Simulation summary

As1 Ca1 Cd1 Sb1 Sr1 (Cmc2_1), +2% uniaxial strain along [100], other dimensions held; GGA-PBEsol; lowest q = 0 optical phonon frequency ν_opt (minus sign if imaginary) 47.99 1/cm
O4 Pt1 V1 (I4_1md); GGA-PBEsol (remark: not the ground state); lowest q = 0 optical phonon frequency ν_opt (minus sign if imaginary) 136.3 1/cm